- hexagonal Mg₂Zn (#194): r2SCAN net magnetic moment μ 0.0 μ_B/atom
- HfZnAs2 (I-42d): HSE06 volume per atom 26 Å^3/atom